| Formula | Symmetry | Case | Functional | Remark | Result |
|---|---|---|---|---|---|
| NbVB8 | C2/m | - | AM05 | - | density of states within about 0.4 eV of the Fermi energy 0.310 states/eV per atom |
| rhombohedral NbLi₃S₃Te | R3m | biaxial ε_∥ = +1%, (0001) plane | r²SCAN | - | softest optical mode frequency at q = 0 (negative if unstable) 60.05 1/cm; relative permittivity ε_r (electronic contribution, averaged over directions) 3.347; polarization-averaged long-wavelength refractive index 1.829; n_e − n_o 0.097 |
| Ti2Ru4RhAl3 | P4mm | - | LDA | - | density of states within about 0.2 eV of the Fermi energy 0.482 states/eV per atom |
| Sr2K3TlO4 | Cm | - | evGW0@r2SCAN | - | theoretical E_g 2.7 eV |
| tetragonal CuScY | I4mm | keeping the YScAg lattice | PBEsol | - | product of resistivity and electron mean free path, averaged over directions 14.53 10⁻¹⁶ Ω m² |
| monoclinic W₂InScN₆ | Pm | - | PBEsol | doubtful | electron effective mass 0.99 m₀ |
| TaRhCoZn | I-4m2 | - | r²SCAN | - | theoretical E_g 0.0 eV |
| orthorhombic Ir₄Ti₃Hf | Imm2 | - | r²SCAN | - | mean atomic volume 16 Å³ per atom |
| orthorhombic AlGa₅Sb₆ | C222 | - | HSE06 | - | formation energy from the elements -0.3 eV/atom |
| Zr6WPt | I4/mmm | at 3 GPa | optPBE-vdW | - | density of states within about 0.2 eV of the Fermi energy 1.126 states/eV per atom |
| rhombohedral Y₂NO | R3̄m | keeping the Sc₂NO lattice | r²SCAN | - | density of states within about 0.2 eV of the Fermi energy 0.186 states/eV per atom; mean Fermi speed 10.02 10⁵ m/s; direction-averaged Drude plasma frequency 7.136 eV; ω_p (basal plane) 7.158 eV; c-axis Drude plasma frequency 7.093 eV; product of resistivity and electron mean free path, averaged over directions 10.75 10⁻¹⁶ Ω m² |
| cubic RuZrLiP | F4̄3m | - | rSCAN | - | theoretical E_g 1.4 eV |